DFT results

amorphous oxide of Ga and Zn in the atomic ratio 1:5, Zn atom (neighbours O at 1.90, 1.93, 1.98 and 2.02 Å; nearest metal Zn at 2.73 Å; 4.25 Å from the defect) at an O vacancy (charge +1; the missing O was bonded to 1 Ga and 3 Zn; nearest metals Ga at 1.7 Å, Zn at 1.8 Å, Zn at 2.8 Å, Zn at 2.8 Å and Zn at 3.1 Å) | r2SCAN (remark: not checked against measurements; a learned potential made the glass; the isotropic part lacks core polarization; this form is never the stable one in HSE06) | isotropic ⁶⁷Zn hyperfine coupling: 18.7 MHz | principal ⁶⁷Zn hyperfine value (smallest in size): 17.6 MHz | principal ⁶⁷Zn hyperfine value (middle in size): 17.8 MHz | principal ⁶⁷Zn hyperfine value (largest in size): 20.8 MHz
amorphous In-Ga-Zn-O (In:Ga:Zn = 4:2:3), O atom (bonded to 1 In, 1 Ga and 2 Zn at 1.84 to 2.49 Å), non-defective cell, melt-quench realization 1 | r2SCAN (remark: such values missed their lab check; a learned potential made the glass; the sign means little, as η is near 1) | quadrupole coupling C_Q of ¹⁷O: 2.82 MHz | field-gradient asymmetry η: 0.90
rock salt Al0.75Sc0.25N with Lu on 12.5% of the cation sites, stress-free, one quasi-random Al30Sc12Lu6N48 cell | r²SCAN+rVV10 (remark: not checked against measurements) | lattice constant a: 4.275 Å
the gas-phase reaction In(NEt2) → In + NEt2 | ωB97M-V//PBE0-D3(BJ) (remark: not checked against measurements; spin-orbit coupling is treated only roughly) | bond dissociation enthalpy at 298 K: 238.8 kJ/mol | Gibbs energy of reaction at 298 K and 1 bar: 199 kJ/mol | Gibbs energy of reaction at 500 K and 1 bar: 172 kJ/mol | Gibbs energy of reaction at 700 K and 1 bar: 145 kJ/mol
InGaZnO$_4$ (indium gallium zinc oxide) [P2/m, #10], pair made of O-site N and H in an interstitial position, Ga and Zn ordered in rows, charge 0, Cs symmetry, local vibrational mode: the 3rd highest of 3, a bend or wag of H across its bond to N | r2SCAN | isotope shift of the harmonic wavenumber (¹⁵N in place of ¹⁴N at the defect's N): -0.6 cm-1
w-GaN:Lu with Lu at 8.33% of cation sites, (0001) film with ε$_{xx}$ = ε$_{yy}$ = -1% in the film plane, one Ga$_{44}$Lu$_4$N$_{48}$ SQS supercell, all dipoles reversed together via the layered hexagonal structure | PBEsol (remark: not checked against measurements) | switching barrier: 538.4 meV per formula unit | energy of the reversed state relative to the start, with the dopants left in place: 0.0 meV per formula unit | spontaneous polarization (half the charge switched along c): 132.8 μC/cm²
Sb-for-Si substitution at the (114)[1$\bar{1}$0] symmetric tilt grain boundary in MoSi$_2$ with the C11b structure, areal solute density 1/0.81 nm⁻² | r2SCAN (remark: not checked against measurements) | segregation energy from a substitutional site in bulk MoSi2 (negative if bound) (most stable site): -0.97 eV
amorphous SiBCN with 8% H (modelled as Si28B24N54C8H10), one H2O molecule, at one cell's bottleneck, centred 2.17 Å from the nearest atom of the undisturbed glass, closest contact O to H 2.06 Å, at the transition state | r²SCAN+rVV10 (remark: the glass is a bond-switching model; for the intact gas, which may also react with the glass; what the saddle joins is unconfirmed; the barrier is only a lower bound for its path) | Bader charge of the molecule: -0.01 e | longest bond length in the molecule: 0.973 Å | largest displacement of an atom of the glass: 0.19 Å | strain energy of the glass: 0.33 eV
AlCl₃/a-Al₂O₃ with 7.2 surface OH groups per nm², coverage 0.90 per nm², intact | rev-vdW-DF2//r²SCAN+rVV10 (remark: not checked against measurements; one small patch, and a learned potential made the glass; counts from the monomer, though the vapour can be largely dimers; the surface is metastable, as it has a lower form; a bond of the surface opens) | adsorption energy (negative if bound): -2.41 eV
Ni ad-cluster of 4 atoms on a freestanding MoS$_2$ sheet one layer thick, lacking one in 16 of its top S atoms, most favorable lying-down configuration | r²SCAN+rVV10 | shortest Ni-Ni distance within the cluster: 2.40 Å | shortest distance to a surface S atom: 2.08 Å | net Bader charge on the cluster: 0.39 e | net Hirshfeld spin moment on the cluster: 0.0 μB | adhesion energy against the free cluster frozen in this shape (positive if bound): 7.99 eV
a-Si$_3$N$_4$ slab terminated by NH$_2$ (4.3 nm⁻²) and NH (4.3 nm⁻²), reaction [C6H5S]* + MoCl5 → Cl* + [C6H5S]MoCl4 at a full inhibitor layer of benzenethiol (bound by PhSH + NH2* → C6H5S* + NH3; 3.4 per nm²), less one molecule per cell,, 1.16 nm² surface unit cell | rev-vdW-DF2//r²SCAN+rVV10 (remark: not checked against measurements; its edge-sharing tetrahedra may be unusually reactive; one patch of a glass that a learned potential made; the slab has a lower form) | reaction energy (from the separated reactants to the separated products): -0.12 eV
gas-phase dissociative attachment (e + SeH(SH) → SH + SeH⁻) | ωB97M-V//ωB97X-D3(BJ) (remark: not checked against measurements) | thermochemical threshold energy at 0 K: 0.25 eV
SiF adsorbed on Si/Ti-terminated Ti5Si3(0001) | optB88-vdW//rev-vdW-DF2 (remark: the same calculation in rev-vdW-DF2 missed its lab check; the program warned about an electronic state) | formation energy (against HF(g), SiH4(g) and H2(g)): -1.79 eV
polar Pca2₁ phase of ZrO$_2$ with 3.12 cat.% Mg and compensating vacancies on 1.56% of O sites, (001) layer biaxially strained by +1%, one Zr$_{31}$MgO$_{63}$ quasirandom cell, no configurational averaging | LDA (remark: not checked against measurements) | calculated band gap (counting any defect levels): 3.5 eV
β-Ga$_2$O$_3$, Ga vacancy defect, charge +2, spin 3/2, on the Ga site with 4 O at a mean 1.84 Å, about C1 symmetry, nucleus: Ga with 4 O at 1.83 to 1.87 Å, 6.17 Å from the atom with the most spin, mean of 2 alike | HSE06 (remark: a lower, rearranged state exists; the state is in doubt; the ground state is unsure) | quadrupole coupling eQVzz/h of ⁶⁹Ga: -22.4 MHz | field-gradient asymmetry η: 0.45 | net spin on the atom (in its Voronoi cell): -0.005 electrons | net s spin on the atom (in its PAW sphere): -0.003 electrons | net p spin on the atom (in its PAW sphere): -0.006 electrons | net d spin on the atom (in its PAW sphere): 0.003 electrons
amorphous oxide of In and Ga in the atomic ratio 1:1, O atom (bonded to 2 In and 2 Ga; 3.09 Å from the defect) at interstitial H (charge -1; as H on metal; nearest metals In at 1.9 Å, In at 2.0 Å, Ga at 2.6 Å, In at 2.9 Å and Ga at 3.4 Å) | LAK on r²SCAN geometries (remark: such values missed their lab check; a learned potential made the glass; usually not the lowest form at this charge; includes a lasting rearrangement of the glass) | quadrupole coupling C_Q of ¹⁷O: 2.25 MHz